Crystal	Space group	Method	Result	experiment
Li3Zn2F7	Cmc2_1, #36	r2SCAN meta-GGA	density 3.90 g/cm³; energy above competing phases 30 meV/atom; cohesive energy 4.00 eV/atom	-
Y2Sc3Rh2	C2/m, #12	r2SCAN meta-GGA	density 5.34 g/cm³; energy above competing phases 27 meV/atom; states at Fermi level 0.98 per eV per atom	-
β-lithium gallium oxide	-	r2SCAN meta-GGA	density 4.21 g/cm³; energy above competing phases -87 meV/atom; cohesive energy 4.74 eV/atom	density 4.187 g/cm³ (orthorhombic, point group mm2, single crystal)
Mg2GeO4	Fd-3m	r2SCAN meta-GGA	density 4.39 g/cm³; energy above competing phases -20 meV/atom; cohesive energy 5.22 eV/atom	density 4.389 g/cm³ (spinel, single crystal, 298 K)
Sc2PdAl	P4/mmm, #123	r2SCAN meta-GGA	density 4.99 g/cm³; energy above competing phases 19 meV/atom; cohesive energy 4.63 eV/atom; states at Fermi level 0.40 per eV per atom	-
La5In2	Ibam, #72	r2SCAN+rVV10	density 6.65 g/cm³; energy above competing phases 41 meV/atom; cohesive energy 4.18 eV/atom; states at Fermi level 0.98 per eV per atom	-
MgCdZn2Se4	I-42m, #121	r2SCAN+rVV10	density 4.90 g/cm³; energy above competing phases 22 meV/atom; cohesive energy 3.11 eV/atom	-
KCu2VSe4	Ama2, #40	r2SCAN+rVV10	density 4.62 g/cm³; energy above competing phases -3 meV/atom; cohesive energy 3.92 eV/atom	-
BaFe(SO4)2	P-1, #2	r2SCAN+U	density 3.90 g/cm³; energy above competing phases 17 meV/atom	-
defect chalcopyrite cadmium indium telluride	I-4, #82	r2SCAN meta-GGA	density 5.56 g/cm³; energy above competing phases -18 meV/atom; cohesive energy 2.64 eV/atom	density 5.88 g/cm³ (tetragonal)
CaCu2Sc2O6	I4/mmm, #139	r2SCAN+U	density 4.78 g/cm³; energy above competing phases 312 meV/atom	-
Y5GeSi2	I4/mcm, #140	r2SCAN meta-GGA	density 4.86 g/cm³; energy above competing phases 59 meV/atom; cohesive energy 5.00 eV/atom; states at Fermi level 0.95 per eV per atom	-
MnFe2B4	Immm, #71	r2SCAN+rVV10	density 6.32 g/cm³; energy above competing phases 30 meV/atom; cohesive energy 5.78 eV/atom; states at Fermi level 0.26 per eV per atom	-
Ga4Al2O9	P-3c1	r2SCAN meta-GGA	density 5.70 g/cm³; energy above competing phases 20 meV/atom; cohesive energy 5.41 eV/atom	-
Ir2Si	Pnma, #62	DFT (PBEsol)	density 17.12 g/cm³; energy above competing phases 33 meV/atom; states at Fermi level 0.48 per eV per atom	density 17.066 g/cm³ (X-ray)
WGe2 (tungsten digermanide)	Pnma, #62	revTPSS	density 11.78 g/cm³; states at Fermi level 0.13 per eV per atom	WGe2 (MoSi2 type, I4/mmm): density 12.1 g/cm³ (X-ray density, Ge-rich limit of homogeneity range, X-ray powder diffraction)
Ag2CdSiSeS3	Cm	r2SCAN meta-GGA	density 4.79 g/cm³; energy above competing phases 25 meV/atom; cohesive energy 3.39 eV/atom	-
Pt2RhGe	I4/mcm, #140	r2SCAN meta-GGA	density 15.92 g/cm³; energy above competing phases 71 meV/atom; cohesive energy 5.46 eV/atom; states at Fermi level 0.67 per eV per atom	-
VAlB4	P6/mmm, #191	r2SCAN meta-GGA	density 4.11 g/cm³; energy above competing phases 39 meV/atom; cohesive energy 5.88 eV/atom; states at Fermi level 0.16 per eV per atom	-
thortveitite-type cadmium pyrovanadate	-	r2SCAN meta-GGA	density 4.71 g/cm³; energy above competing phases -41 meV/atom; cohesive energy 5.02 eV/atom	-
Bi2P2S3	R-3m, #166	optB86b-vdW	density 5.93 g/cm³; energy above competing phases 164 meV/atom; states at Fermi level 0.15 per eV per atom	-
KCo2N2	I4/mcm, #140	r2SCAN+rVV10	density 3.74 g/cm³; energy above competing phases 123 meV/atom; cohesive energy 4.13 eV/atom; states at Fermi level 0.14 per eV per atom	-
Nd6Zn5	I4/mmm, #139	DFT (PBEsol)	density 7.32 g/cm³; energy above competing phases 3 meV/atom; states at Fermi level 1.09 per eV per atom	-
ScAg2In4	I4/mmm	r2SCAN meta-GGA	density 7.74 g/cm³; energy above competing phases 182 meV/atom; cohesive energy 2.84 eV/atom; states at Fermi level 0.46 per eV per atom	-
CuNpS2	P2_1/c, #14	r2SCAN meta-GGA	density 7.73 g/cm³; energy above competing phases -19 meV/atom; cohesive energy 5.01 eV/atom	-
Hf2CS MAX phase	-	r2SCAN meta-GGA	density 11.22 g/cm³; energy above competing phases -46 meV/atom; cohesive energy 7.36 eV/atom; states at Fermi level 0.14 per eV per atom	-
EuMoO4	I41/a	r2SCAN meta-GGA	density 6.22 g/cm³; energy above competing phases -117 meV/atom; cohesive energy 5.97 eV/atom	-
NaYIrO4	Amm2, #38	r2SCAN meta-GGA	density 7.53 g/cm³; energy above competing phases 42 meV/atom; cohesive energy 5.53 eV/atom; states at Fermi level 0.19 per eV per atom	-
RhSbSe	P2_13, #198	r2SCAN+rVV10	density 8.46 g/cm³; energy above competing phases -133 meV/atom; cohesive energy 4.42 eV/atom	density 8.56 g/cm³ (pyrite type, 298 K, ordered, X-ray density)
HfTa2N	I4/mmm, #139	r2SCAN meta-GGA	density 14.92 g/cm³; energy above competing phases 46 meV/atom; cohesive energy 7.68 eV/atom; states at Fermi level 0.40 per eV per atom	-
Y2AlSi2	Immm, #71	r2SCAN meta-GGA	density 4.26 g/cm³; energy above competing phases -7 meV/atom; cohesive energy 5.02 eV/atom; states at Fermi level 0.47 per eV per atom	-
In2V2O7	Fd-3m, #227	r2SCAN meta-GGA	density 6.18 g/cm³; energy above competing phases 85 meV/atom; cohesive energy 5.27 eV/atom	-